The (110) surface of W-Mo-Cr compound WMo$_2$Cr (P4mm) (8.7-Å-thick slab) was studied in r²SCAN+rVV10, where its near-Fermi-level density of states (DOS, window half-width ≈ 0.2 eV) equals 0.804 states/eV per atom. The (101) surface of Sr-Au-Sn compound Sr$_3$Au$_2$Sn (P4/mmm) (14.4-Å-thick slab) was studied in DFT (r2SCAN), where its average nearest-neighbor distance ⟨d$_{NN}$⟩ equals 3.210 Å, its height difference between the highest and lowest nuclei in the film equals 13.24 Å and its shortest interatomic distance equals 3.104 Å. Within PBEsol+U+SOC, the (10$\bar{1}$0) surface of BaCoO$_2$ (barium cobalt oxide) (P3$_1$21) (6.6-Å-thick slab) is found to have a computed VBM–CBM gap of 1.99 eV. Within DFT (r2SCAN), a (010) surface slab of Ti-In compound Ti$_4$In (~8 Å thick ({001} of the parent tetragonal lattice), outermost In replaced by Sn) (remark: doubtful) is found to have a vacuum work function of 3.98 eV. Within DFT (PBEsol), the Ni$_{\mathrm{Pt}}$ defect (11-fold site) in LaPt$_6$Ge$_3$Si (P$\bar{6}$m2) (1/18 substitution) is found to have a near-Fermi-level density of states (DOS, window half-width ≈ 0.4 eV) of 0.415 states/eV per atom. A neutral Ta vacancy (site 1 of 3) in HfTa5C6 (P4/mmm) (48-atom cell, from the pure elements) was studied in r²SCAN+SOC (remark: doubtful: it includes the strain energy of another functional's geometry), where its defect formation energy equals 3.93 eV. Ba substituting for La (14-fold site) in La3Ir2 (R-3) (1 in 18) was studied in hybrid DFT (HSE06), where its near-Fermi-level density of states (DOS, window half-width ≈ 0.4 eV) equals 0.608 states/eV per atom. Within DFT (PBEsol), the Fe-Pt-Pd compound Fe$_4$Pt$_2$Pd$_3$ (C2/m) is found to have a near-Fermi-level density of states (DOS, window half-width ≈ 0.2 eV) of 0.734 states/eV per atom, a DOS spin polarization near E$_F$ of -54.27 %, a shear modulus (VRH average) of 88.20 GPa, an E$_{VRH}$ of 232.4 GPa, a maximum local spin moment of 3.025 μB and a Poisson's ratio (Voigt–Reuss–Hill average) of 0.318. Within DFT (r2SCAN), the Hf$_{\mathrm{Zr}}$ defect in Zr-Pd-In compound ZrPd$_6$In (P4/mmm) (1/4 substitution) (remark: doubtful: the average over energy may be far from the value at the Fermi level itself, and can even change the other way) is found to have a near-Fermi-level density of states (DOS, window half-width ≈ 0.4 eV) of 0.395 states/eV per atom. The V$_{\mathrm{Mg}}$[0] defect (site 4 of 5) in Mg-Rh-In compound Mg$_{12}$RhIn$_3$ (P4/mmm) (32-atom supercell, elemental reference states) was studied in hybrid DFT (HSE06) (remark: doubtful: it includes the strain energy of another functional's geometry), where its defect formation energy equals 0.78 eV. Within DFT (PBEsol), the Ga$_{\mathrm{B}}$ defect in Sc$_2$Rh$_4$Cu$_2$B (scandium rhodium copper boride) (I4/mmm) (1/4 substitution) is found to have a substitution energy E$_{sub}$ of 2.22 eV. The (100) surface of AgZn$_2$GaS$_4$ (silver zinc gallium sulfide) (I$\bar{4}$2m) (11.0-Å-thick slab) was studied in hybrid DFT (HSE06), where its computed VBM–CBM gap equals 2.38 eV.